Calculated properties

With r2SCAN+rVV10, we obtain for perovskite SrTiO3 with 4 Ca for Sr in 8 formula units (one quasi-random cell, (001) film at -1% biaxial strain, space group Pm, pseudocubic axes a ≤ b) (remark: not checked against measurements; the perovskite cell's tilts and polarity may come from its cation order; for one orientation of the dopants) an average bond angle at the anions bridging octahedra of 161.2 degrees.